We ran rev-vdW-DF2 on MoI4 adsorbed on tetragonal MoSi2(110) with mixed Mo/Si termination (remark: this method missed its lab check on binding energies) and found that its harmonic Gibbs free energy of adsorption at 10 Pa and 200 °C is -4.54 eV, its harmonic Gibbs free energy of adsorption at 10 Pa and 300 °C is -4.24 eV and its harmonic Gibbs free energy of adsorption at 10 Pa and 400 °C is -3.93 eV.
We ran RPBE//rev-vdW-DF2 on BH2OH on Mo(321) (remark: the same calculation in rev-vdW-DF2 missed its lab check on binding energies) and found that its harmonic Gibbs free energy of adsorption at 10 Pa and 200 °C is -0.02 eV, its harmonic Gibbs free energy of adsorption at 10 Pa and 300 °C is 0.25 eV and its harmonic Gibbs free energy of adsorption at 10 Pa and 400 °C is 0.51 eV.